Simulation summary

Task: estimate the DFT (PBEsol) result for Pt4GeSi3 (space group R3m, No. 160).
Answer: volume 15.0 A^3/atom

Q: What does DFT (PBE) give for NbIrSi (space group Pnma, No. 62)?
A: The mean density of states in a window of roughly ±0.4 eV centred on E_F is 0.390 states/eV per atom.

Task: estimate the DFT (PBEsol) result for NbVW2 (space group P2/m, No. 10) (P2/m ordering, 75% unlike pairs).
Answer: mean density of states in a window of roughly ±0.4 eV centred on E_F 0.754 states/eV per atom and energy relative to the P2/m ordering with 50% unlike pairs -2.470 meV atom⁻¹

Q: What does PET-MAD-S 1.6 (machine-learned potential) give for wurtzite HgS ([11-20] axis strained uniaxially by -2.4%)?
A: The lowest optical phonon frequency at Γ (imaginary shown as negative) is 23.04 1/cm.